Calculated properties

We ran WC on InGaAl2N4 (space group P-42m) (-0.5% biaxial strain in the (001) plane) and found that its calculated smallest direct gap is 1.892 eV.
When CdB2HfO6 (space group R-3) (+1.6% biaxial strain in the (0001) plane) is calculated with GGA-PBEsol, the calculated smallest direct gap is 4.271 eV.